Calculated properties

With ωB97M-V//r2SCAN+rVV10, we obtain for SiMe3(NHSiMe3) adsorbed on bare rutile TiO2(110) (molecular adsorbate, areal density 0.87 nm⁻²) (remark: not checked against measurements; depends on the slab's thickness) an adsorption energy (negative if bound) of -1.51 eV.

Calculations on Si diffusion along the Σ3 (110) twist grain boundary in bcc W with RPBE (remark: the same calculation in r2SCAN missed its lab check) yield a segregation energy from its most stable site in bulk W (negative if bound) of -0.31 eV.

With PBEsol with a finer k-mesh on r2SCAN+rVV10 geometries, we obtain for an orthorhombic (Pca2_1) Hf0.5Zr0.5O2(001) ferroelectric capacitor with O-terminated RuO2(100) electrodes at zero bias (8 cation planes thick, ordered alloy, rutile RuO2 strained to fit the film, abrupt single-domain model, polarization counted from cubic fluorite, with 1/2 O removed and 1/2 N added for each outermost cation at its top interface) (remark: not checked against measurements; an electrode reconstructed; an energy is sensitive to spin) an energy difference between the polarities (polarized up minus down) of 0.28 J/m².

With r2SCAN ΔSCF on r2SCAN+rVV10 geometries, we obtain for a surface O atom (bonded to H and 3 La; donating an H bond to O; 0.8 Å below the adsorbate-free surface's top heavy atom) beside reacted HCOOH (split into CHO2 (on La) and H (on O)) on hydroxylated hexagonal La2O3(0001) with a surface OH concentration of 10.0 × 10¹⁴ cm⁻² (adsorbate coverage of 0.83 per nm²) (remark: its lab check passed, but had no case like this; one of several forms of this termination; the surface is metastable, as it has a lower form; the substrate's O line converged slowly; other products may be lower; a little less sure, as it converged slowly) a core-level O 1s binding-energy shift (relative to the substrate's own line) of 1.75 eV and a final-state (screening) part of the O 1s shift (relative to the substrate's own line) of 1.09 eV.